| Formula | Space group | Case | Theory | Result |
|---|---|---|---|---|
| barium tetragermanate-type BaSi4O9 | P321, no. 150 | neutral v_Ba defect, barium chemical potential at its upper limit | r²SCAN | energy of formation with atoms fixed at their unrelaxed positions 12.26 eV |
| V3SiC | Cmcm, no. 63 | neutral Va_C defect, carbon chemical potential at its upper limit | r²SCAN | energy of formation with atoms fixed at their unrelaxed positions 2.04 eV; change in total magnetization 0.0 Bohr magnetons |